Calculated properties

Compound & Case & Method & Remark & Result \\
\hline
hydroxylated α-Al2O3(0001) surface with 15.3 bridging OH groups per nm² & O atom (in H2HfO2; bonded to H and Hf; one of 2 alike) of the adsorbed product of the step O-H* + O-Hf(OH)3* → (O)2Hf(OH)2* + H2O (earlier: HfCl4 binds at O-H and loses Cl as HCl, then H2O replaces the grafted group's Cl with OH, releasing HCl (three times)), coverage 0.73 × 10¹⁴ cm⁻² & r²SCAN ΔSCF on r²SCAN+rVV10 geometries & its lab check passed, but had no case like this; the product may have lower forms & core-level O 1s binding-energy shift (relative to the substrate's own line) 1.39 eV; initial-state part of the O 1s shift (relative to the substrate's own line) 0.71 eV \\
N on O's site in amorphous Ga-Zn oxide (Ga:Zn = 2:1) & at an O site originally bonded to Ga at 1.80 Å, Ga at 1.84 Å, Zn at 2.13 Å & HISS & a learned potential made the glass; not checked against measurements, and a related check on crystals missed; a single hole may be bound too weakly; one site in one model; includes a lasting rearrangement of the glass & effective correlation energy U 0.31 eV \\